- GaN, Sn_Ga–V_N center, μ_tot(q = +2) = 0 μB, μ_tot(q = +1) = 1 μB: r²SCAN (remark: such barriers missed their lab check, and real ones can be far lower) classical capture barrier from the configuration-coordinate curves (hole capture at charge +1) 0.54 eV
- zinc-blende SiGe (F-43m), Hg on Si's site, an ordered alloy, net spin 3 μB at charge +1 and 2 μB at charge 0: DD-r2SCAN (remark: the spin is unsure; such barriers missed their lab check, and real ones can be far lower) classical capture barrier from the configuration-coordinate curves (hole capture at charge 0) 0.00 eV, Marcus capture barrier (hole capture at charge 0) 0.00 eV
- HfSiO4 (I41/amd), vacancy of O, net spin 1 μB at charge +1 and 0 μB at charge 0: DD-r2SCAN (remark: one charge is never the lowest (negative U); such barriers missed their lab check, and real ones can be far lower) classical capture barrier from the configuration-coordinate curves (electron capture at charge +1) 2.00 eV, Marcus capture barrier (electron capture at charge +1) 1.64 eV, classical capture barrier from the configuration-coordinate curves (hole capture at charge 0) 1.11 eV, Marcus capture barrier (hole capture at charge 0) 0.98 eV
- α-quartz SiO2, P_Si–V_O center, spin state with total moment 1 μB for defect charge +2 and 0 μB for defect charge +1, metastable form of the defect at charge +1: DD-r2SCAN (remark: such barriers missed their lab check, and real ones can be far lower) classical capture barrier from the configuration-coordinate curves (hole capture at charge +1) 0.54 eV, Marcus capture barrier (hole capture at charge +1) 0.35 eV
- InGaZnO4 (P2/m), Li_Zn–V_In center, cation-ordered model, 6-fold O-coordinated In site, mean neighbour distance 2.19 Å, spin moment 2 μB at charge -2 and 1 μB at charge -3: HISS (remark: one charge is never the lowest (negative U); the pair isn't bound at some charges; such barriers missed their lab check, and real ones can be far lower) classical capture barrier from the configuration-coordinate curves (electron capture at charge -2) 0.07 eV, Marcus capture barrier (electron capture at charge -2) 0.09 eV, Marcus capture barrier (hole capture at charge -3) 0.09 eV
- Si, point defect Pd_Si, μ_tot(q = +1) = 1 μB, μ_tot(q = 0) = 0 μB: r²SCAN (remark: the spin is unsure; from an extrapolated curve; such barriers missed their lab check, and real ones can be far lower) classical capture barrier from the configuration-coordinate curves (hole capture at charge 0) 0.03 eV
- bixbyite In2O3 (Ia-3), point defect Ni_In, In sublattice position coordinated by 6 O atoms, mean separation 2.18 Å, total spin magnetization 0 μB (charge state +1), 1 μB (charge state 0): HISS (remark: a lower electronic state was found; from an extrapolated curve; such barriers missed their lab check, and real ones can be far lower) classical capture barrier from the configuration-coordinate curves (electron capture at charge +1) 0.41 eV
- baddeleyite-type HfO2, point defect C_i, spin state with total moment 0 μB for defect charge 0 and 1 μB for defect charge -1, metastable form of the defect at charge 0: r²SCAN (remark: one charge is never the lowest (negative U); from an extrapolated curve; such barriers missed their lab check, and real ones can be far lower) classical capture barrier from the configuration-coordinate curves (electron capture at charge 0) 0.01 eV
- 4H-SiC (P6_3mc), point defect B_Si, at the h site of Si, total magnetic moment 1 μ_B for q = 0 and 0 μ_B for q = -1: HISS (remark: the carrier changes its orbital on the way; such barriers missed their lab check, and real ones can be far lower) classical capture barrier from the configuration-coordinate curves (electron capture at charge 0) 1.59 eV
- β-Si3N4 (P6_3/m), point defect N_i, spin state with total moment 1 μB for defect charge 0 and 0 μB for defect charge -1, metastable form of the defect at charge -1: HISS (remark: such barriers missed their lab check, and real ones can be far lower) classical capture barrier from the configuration-coordinate curves (electron capture at charge 0) 1.36 eV, Marcus capture barrier (electron capture at charge 0) 1.13 eV, classical capture barrier from the configuration-coordinate curves (hole capture at charge -1) 1.32 eV, Marcus capture barrier (hole capture at charge -1) 1.30 eV
- hexagonal La2O3 (P-3m1), vacancy of La, net spin 1 μB at charge 0 and 0 μB at charge -1, in a metastable form at charge 0: HISS (remark: the same atoms are lower as another defect; such barriers missed their lab check, and real ones can be far lower) classical capture barrier from the configuration-coordinate curves (electron capture at charge 0) 2.39 eV, Marcus capture barrier (electron capture at charge 0) 2.34 eV
- monoclinic ZrO2 (P2_1/c), point defect Rh_Zr, μ_tot(q = +2) = 3 μB, μ_tot(q = +1) = 2 μB: HSE06 (remark: the same atoms are lower as another defect; the host also self-traps holes; such barriers missed their lab check, and real ones can be far lower) classical capture barrier from the configuration-coordinate curves (hole capture at charge +1) 0.09 eV
- C (Fd-3m), vacancy of C, net spin 1 μB at charge +1 and 0 μB at charge 0: r²SCAN (remark: the spin is unsure; may be a broken-symmetry spin state; such barriers missed their lab check, and real ones can be far lower) classical capture barrier from the configuration-coordinate curves (hole capture at charge 0) 0.20 eV, Marcus capture barrier (hole capture at charge 0) 0.20 eV
- HfZrO4 (Pc), point defect Pt_Hf, spin state with total moment 0 μB for defect charge -2 and 1 μB for defect charge -3, metastable form of the defect at charge -2: DD-r2SCAN (remark: it has rearranged away from the named sites; one charge is never the lowest (negative U); the host also self-traps holes; such barriers missed their lab check, and real ones can be far lower) classical capture barrier from the configuration-coordinate curves (hole capture at charge -3) 2.10 eV, Marcus capture barrier (hole capture at charge -3) 0.95 eV
- AlN, Be_Al–V_Al center, spin state with total moment 1 μB for defect charge +1 and 0 μB for defect charge 0, metastable form of the defect at charge 0: HSE06 (remark: the same atoms are lower as another defect; such barriers missed their lab check, and real ones can be far lower) classical capture barrier from the configuration-coordinate curves (hole capture at charge 0) 0.62 eV, Marcus capture barrier (hole capture at charge 0) 0.22 eV
- Ge, point defect Hg_Ge, μ_tot(q = 0) = 2 μB, μ_tot(q = -1) = 1 μB: DD-r2SCAN (remark: the spin is unsure; depends on the cell's size; from an extrapolated curve; such barriers missed their lab check, and real ones can be far lower) classical capture barrier from the configuration-coordinate curves (electron capture at charge 0) 1.26 eV, classical capture barrier from the configuration-coordinate curves (hole capture at charge -1) 0.20 eV
- GaP, point defect W_Ga, μ_tot(q = 0) = 1 μB, μ_tot(q = -1) = 0 μB: DD-r2SCAN (remark: such barriers missed their lab check, and real ones can be far lower) classical capture barrier from the configuration-coordinate curves (electron capture at charge 0) 1.59 eV, Marcus capture barrier (electron capture at charge 0) 1.57 eV